First-principles data

* aqueous cleavage of the Si-P bond of SiF3-PH2 (a cluster model of phosphorus-doped silicon) by HF, 3 additional explicit water molecules, 1 M etchant, associative mechanism: B3LYP-D4/C-PCM (remark: this method missed its lab check) Gibbs energy rise at 25 °C (between the two points that set ωB97M-V's barrier) 32.1 kJ/mol
* bare (0001)-oriented cobalt surface, surface Co atom (bonded to 9 Co, and to Br of the adsorbate; 0.1 Å above the adsorbate-free surface's top heavy atom; one of 6 alike) beside reacted Br2 (split into 2 × Br (on Co)), surface coverage 1.19 nm⁻²: PBEsol ΔSCF on r²SCAN+rVV10 geometries (remark: other products may be lower; about the mean of a spin-split line) core-level Co 2p3/2 binding-energy shift (relative to the substrate's own line) -0.21 eV